formula & space group & method & nitrogen K-edge XANES linear dichroic signal [Mb] & BSE core-exciton binding energy of the first N K-edge peak [eV] \\
\hline
(HF)4(NF3) & P1 & BSE on r²SCAN & 14.048 & 9.6 \\
(NO)(PF6) & R3 & BSE on r²SCAN & 26.082 & 9.3 \\
Be2(NO2)F5 & C2 & BSE on r²SCAN & 23.143 & 9.2 \\
(HF)(NF3) & P21 & BSE on r²SCAN & 11.109 & 9.1 \\